Calculated properties

Calculations on CdHfPd₂ (space group Fm3̄m) with HSE (remark: without LO-TO splitting) yield a highest Γ-point phonon frequency of 157 cm-1.